Computed values

Task: estimate the ωB97M-V/SMD//B3LYP-D4 with 12 explicit outer waters plus a DLPNO-CCSD(T) correction found without them result for the aqueous equilibrium [Ge(OH)5]⁻ + H2O ⇌ [Ge(OH)6]²⁻ + H⁺ (remark: the same calculation in ωB97M-V/SMD missed its lab check; the method's mean absolute error on like measurements is 1.9 log units).
Answer: −log₁₀ Ka (T = 25 °C) 14.7

Q: What does HSE06 hybrid DFT give for interstitial N in wurtzite ZnO (space group P63mc) (charge +2, spin 1/2, about Cs symmetry, nucleus: O with 4 Zn at 1.93 to 1.97 Å, 2.71 Å from the atom with the most spin, mean of 2 alike) (remark: this charge is never the stable one)?
A: The ¹⁷O A-tensor eigenvalue of smallest magnitude is -0.84 MHz, the ¹⁷O HFC principal value Aii (second largest in magnitude) is -0.99 MHz, the largest-magnitude principal value of the ¹⁷O hyperfine tensor is -5.25 MHz and the A_iso^core(¹⁷O) is 0.82 MHz.